Calculated properties

compound; symmetry; case; functional; remark; result
ferroelectric LiNbO3; R3c; Cd on Nb's site; DD-RSH-CAM; a charge may not be stable; "ZPL energy for electron capture by the -2 charge state 3.71 eV; lattice reorganization energy λ (e⁻ capture, initial q = -2) 1.81 eV; mean phonon energy of the q → q − 1 electron-capture transition with q = -2 56 meV; lower-bound estimate of the Huang–Rhys parameter S for electron trapping in charge state -2 32.2; classical barrier for nonradiative electron capture in the -2 charge state 0.50 eV; vertical emission energy for radiative electron capture by the -2 state 1.90 eV"
HfO₂ (amorphous, 6.7 surface F per nm²); -; "surface Hf atom (bonded to 5 O and F, and to C of the adsorbate; 3.4 Å below the adsorbate-free surface's top heavy atom) beside intact adsorbed Ru(EtCp)2, adsorption density 0.84 nm⁻²"; HSE06 ΔSCF on r²SCAN+rVV10 geometries; "its lab check passed, but had no case like this; one small patch, and a learned potential made the glass; the surface is metastable, as it has a lower form; less sure, as electrons probably drifted into a level that the hole pulls down; less sure for a transition metal in a compound"; binding energy offset of the hafnium 4f7/2 photoemission peak from the substrate's own peak 0.63 eV
isolated GeO₂(100) slab of 6 cation planes built from the α-PbO₂-like Pbcn phase; -; top and bottom surfaces each with 1 HF added per 25 Å², Miller indices of the 4.3 × 5.3 × 4.8 Å cell; one-shot HSE06 on r²SCAN+rVV10 orbitals and geometries; not checked against measurements; "E_surf (mean of both faces, relative to the crystal and free HF at 0 K) 0.35 J m-2; relative energy (bulk P42/mnm rutile plus free HF at 0 K taken as zero) 207.2 meV per cation; E_rel of the parent bulk (ref. bulk rutile, P42/mnm) 115 meV per cation; ΔE per adsorbed HF with respect to the clean film (negative when adsorption is favored) -2.052 eV"
amorphous Al2O3 between W(110) electrodes with 6.2 more O per nm²; -; "O atom (bonded to 3 Al at 1.73 to 1.82 Å; 2.8 Å from the defect's centre; 3.3 Å into the amorphous Al2O3 from the electrode's outer plane) at N on O's site (1.2 Å outside the electrode's outer plane) in a stack"; LAK ΔSCF on r²SCAN geometries; "atoms' shifts narrowly missed their lab check; one small model of the interface; the stack has a lower, rebuilt form"; O 1s core-level shift relative to the same atom in the defect-free structure -0.19 eV
wurtzite AlN; P6₃mc; Y–vacancy defect pair (Y(Al)–V(Al)), charge 0, spin 3/2, about Cs symmetry, nucleus: Al with 4 N at 1.87 to 1.89 Å, 1.87 Å from the atom with the most spin, mean of 2 alike; PBEsol on HSE06 geometries; the isotropic part lacks core polarization; "²⁷Al isotropic hyperfine coupling constant -7.89 MHz; ²⁷Al dipolar hyperfine coupling b (A_∥ = a_iso + 2b) 0.34 MHz"
amorphous oxide with a metal composition of In:Ga:Zn = 3:1:1; -; "O atom (neighbours Ga at 1.94 Å (which has 4 O), Zn at 2.06 Å (4 O), In at 2.20 Å (5 O), In at 2.40 Å (5 O); 2.63 Å from the defect) at an O vacancy (charge +2; the missing O was bonded to 3 In; nearest metals In at 2.2 Å, In at 2.5 Å, In at 3.1 Å, Ga at 3.5 Å and In at 3.5 Å), 1 eV smearing, energy calibration from the experimental ZnO peak position"; r²SCAN with half a core hole; "not checked against measurements; a learned potential made the glass"; "O K-edge XAS peak cross-section (1st of 2 peaks) 1.13 Mb; σ_peak (O K-edge, 2nd of 2 peaks) 0.77 Mb"
otherwise hydrogen-terminated diamond(111); -; reaction H(g) + CH3* → CH4(g) (abstraction by a radical) at a surface C atom, co-adsorbed H on an adjacent C, slab supercell with 0.88 nm² surface area per side; rev-vdW-DF2//r²SCAN+rVV10; not checked against measurements; "precursor-state adsorption energy before reaction (negative = bound) -0.03 eV; E_rxn (separated products vs. separated reactants) -1.21 eV; reaction energy from separated reactants to adsorbed products, before desorption -1.33 eV; desorption energy of the volatile product 0.12 eV"
adsorbate-free monoclinic ZrO₂(1̄11); -; recoil ejection of Zr from the surface, one trajectory with 18.23 eV imparted along the outward normal to Zr lying 0.90 Å below the uppermost atom and held to the surface by 6 Zr-O bonds, 1.33 nm² surface cell at 0 K; r²SCAN molecular dynamics; -; "ΔE_pot at 104.51 fs 13.18 eV; ΔE_pot at 140.74 fs 14.08 eV; ΔE_pot at 179.33 fs 13.90 eV; ΔE_pot at 222.34 fs 14.21 eV"
the gas-phase protolysis Ga(CH3)3 + (CH3)3CNH2 → Ga((CH3)3CNH)(CH3)2 + CH4; -; -; ωB97M-V//ωB97X-D3(BJ); this method missed its lab check on activation energies; ΔH‡ (298 K, singlet path, vs. separated reactants) 61.0 kJ mol⁻¹
fluorite CaF₂; -; Na–vacancy defect pair (Na(Ca)–V(F)), lowest-energy configuration for each charge state; DD-r²SCAN; not checked against measurements; "acceptor level (0/-1) above E_v 10.66 eV; dε(0/-1)/dP, referenced to the VBM 35 meV/GPa; pressure coefficient of E_C − ε(0/-1) 36 meV/GPa"
bare RuAl(110); -; ordered monolayer of the thiol C11H22S (R-SH → RS* + ½ H2, R = undec-10-enyl); r²SCAN+rVV10 on rev-vdW-DF2 geometries; "not checked against measurements; r2SCAN+rVV10's magnetism here may be an artefact; a small difference, which magnifies errors"; "differential reaction energy per molecule from 3.19 to 3.99 molecules/nm² (negative = favorable) -3.7 eV; differential reaction energy per molecule from 3.99 to 5.32 molecules/nm² (negative = favorable) -2.3 eV"
bare β-Ga2O3(010); -; ordered monolayer of C6H6O (R-OH → RO* + H*, R = phenyl, H* on a surface anion), 2.91 molecules per nm², 2 per cell; rev-vdW-DF2; this kind of calculation missed its lab check; coating thickness t (highest atom of the surface before coating to highest atom of the monolayer, H ignored) 3.9 Å